Calculated properties

When Ga₃Al₂InN₆ (Pm) is calculated with GGA-PBE, the formation energy referenced to the Pm phases of InGa₅N₆ and InAl₅N₆ is -2.805 meV per atom.